Calculated properties

When B3ClO9Sr5 (C222_1) is calculated with r2SCAN, the strongest infrared line is 1200 cm-1, the strongest infrared line's intensity is 2821 km/mol, the total infrared intensity is 11497 km/mol and the highest polar longitudinal frequency is 1357 cm-1.
We ran r2SCAN+rVV10 and r2SCAN on S3SeW2 (P-6m2) and found that its strongest infrared line is 253 cm-1, its strongest infrared line's intensity is 15.9 km/mol, its total infrared intensity is 30.5 km/mol and its highest polar longitudinal frequency is 437 cm-1.
When ν-BEuO3 is calculated with PBEsol+U, the strongest infrared line is 1322 cm-1, the strongest infrared line's intensity is 1038 km/mol, the total infrared intensity is 4653 km/mol and the highest polar longitudinal frequency is 1441 cm-1.
We ran r2SCAN and HSE06 on BrGdMoO4 (P-1) and found that its strongest infrared line is 749 cm-1, its strongest infrared line's intensity is 1501 km/mol, its total infrared intensity is 5714 km/mol and its highest polar longitudinal frequency is 980 cm-1.